Computed values

r2SCAN+rVV10 gives one boron atom on free-standing single-layer hexagonal BN containing a single nitrogen vacancy (the relaxed defect's two sides differ, and one is called the upper) (remark: r2SCAN+rVV10 missed the one such barrier measured; only between two bound sites, not for getting free; leaving the opening costs more; changing places with one of the sheet's atoms may be far easier) a barrier to pass through the sheet from where it lands (from above) of 0.21 eV and a barrier to pass through the sheet from where it lands (from below) of 0.21 eV.
PBEsol on r2SCAN geometries gives vacancy-mediated Ag diffusion in hexagonal ruthenium (Ru) [P6_3/mmc] (on Ru's site, paired with a vacancy of Ru) (remark: not checked against measurements) an activation energy for migration within the (001) plane of 2.40 eV, an upper limit on the migration energy for diffusion in all three dimensions of 2.44 eV, a highest transition-state energy among the impurity hops, referenced to the ground-state impurity–vacancy complex of 1.48 eV and a solute–vacancy binding energy (positive = attractive) of 0.43 eV.
ωB97M-V//ωB97X-D3(BJ) gives the breakup of the free negative ion WSCl⁻ into WCl and S⁻ fragments (remark: not checked against measurements; a ground state's spin is unsure) a dissociation energy at 0 K of 5.58 eV.
DFT-r2SCAN gives ZrO2:Sn (Pca2₁, Sn on 25% of cation sites) (stress-free, one quasi-random Zr24Sn8O64 cell, lowest unconstrained path found for polarization reversal in 32 formula units) (remark: not checked against measurements; its saddle is one of uniform reversal) a polarization switching barrier of 1.1 meV per formula unit.
DD-PBE0 on HSE06 geometries gives the (V(N) + Al(Si)) complex in β-silicon nitride (charge -1, spin 1/2, on the N site with 3 Si at a mean 1.73 Å, about Cs symmetry, nucleus: Si with 3 N at 1.76 to 1.78 Å, with the most spin) (remark: the isotropic part lacks core polarization) a ²⁹Si isotropic hf coupling (A_xx + A_yy + A_zz)/3 of -732 MHz and a ²⁹Si anisotropic HFCC A_aniso (A∥ = A_iso + 2A_aniso) of -34.5 MHz.
DFT-r2SCAN predicts that oxygen interstitial defect in a-In-Zn-O, In/Zn = 1/3 (at a site where it rests at charge 0 as a peroxide ion, with O bonded to Zn at 1.98 Å, In at 2.13 Å, and O bonded to Zn at 1.95 Å, Zn at 2.16 Å, Zn at 2.19 Å) (remark: a learned potential made the glass; not checked against measurements, and a related check on crystals missed; the RPA puts such levels lower in energy; one site in one model) has a (0/2-) CTL below the CBM of 0.63 eV.
DFT (LDA) gives TiO2:Ge (rutile, 1 Ge_Ti in 8 f.u.) ((110) film clamped to the lattice of SnO2, space group P1) (remark: not checked against measurements; for one orientation of the dopants) a strain energy relative to the unstrained cell of 364.8 meV per formula unit, an avg. in-plane stress (tensile +, compressive −) of 20.3 GPa, an in-plane misfit strain from the basal lattice constant (tensile positive) of 4.23 % and a c-parameter misfit strain imposed on the film plane (+ tensile, − compressive) of 9.47 %.
PW6B95-D3(BJ)//ωB97X-D3(BJ) gives the gas-phase protolysis Rh(CH2CHCH2)3 + HN(CH3)2 → Rh(CH2CHCH2)2(N(CH3)2) + CH3CHCH2 (remark: the same calculation in ωB97M-V missed its lab check on activation energies) an enthalpy barrier at 298 K with respect to the free reactants on the singlet potential energy surface of 76.6 kJ mol⁻¹.
PBE0-D3(BJ)//ωB97X-D3(BJ) gives the gas-phase dissociation Al(C5Me5)Me2 → Al(C5Me5)Me + CH3 (remark: not checked against measurements) a bond dissociation energy D_0 of 3.14 eV.
r2SCAN+rVV10 predicts that a Hf atom (in C9H21HfO3; bonded to 3 O, and to 2 O of the surface) of the adsorbed product of the step O-H* + Hf(OiPr)4 → O-Hf(OiPr)3* + iPrOH on α-cristobalite SiO2(101) surface with 4.9 single silanol groups per nm² (coverage 0.61 per nm²) (remark: the product may have lower forms) has a length of the shortest hafnium–oxygen bond of 1.90 Å, a largest bonded Hf–O distance of 2.01 Å, a minimum adsorbate–substrate bond length d(Hf–O) of 1.95 Å, a d_max(Hf–O_surf) of 2.40 Å and a z − z(top heavy atom of the adsorbate-free surface) of 1.2 Å.
rev-vdW-DF2 gives an ordered monolayer of the thiol C11H24S (R-SH → RS* + H*, R = undecyl, H* on a surface anion) on unmodified HfO2(-111) in the monoclinic phase (2.29 molecules per nm², 1 per cell) (remark: this kind of calculation missed its lab check; such tilts were far too large) a θ_tilt of the chains (vs surface normal) of 67 deg.
optB88-vdW//rev-vdW-DF2 gives SiH* → H* + Si* on Si-precovered Mo(110) (14.3 Si atoms/nm²) (1.12 nm² cell) (remark: the same calculation in rev-vdW-DF2 missed its lab check on clean surfaces' barriers; the surface itself rearranges; the layer rearranges into a higher form than its reference, and a lower one may exist) a transition-state energy relative to the separately adsorbed products of 0.61 eV.